crystal  space group  system  theory  E_surf [J/m2]
TaNb6W3  P21/m  (31-1) surface  r2SCAN meta-GGA  2.62
PTi3(211)  P4_2/n  -  r2SCAN meta-GGA  2.21
In2MgN4Sn(010)  Pmn2_1  -  r2SCAN meta-GGA  1.50
NbW9(012)  P-1  -  r2SCAN meta-GGA  3.45
HfN6Ta3(10-2)  P2_1/m  -  r2SCAN meta-GGA  1.47
Y3Ni2IrAl3  P-62m  (11-21) surface, no spin  r2SCAN meta-GGA  1.40
B2SiTa3W2(105)  I4cm  -  r2SCAN meta-GGA  3.46
ZrNi3Be2  Cmmm  (041) surface, no spin  DFT-LDA  2.66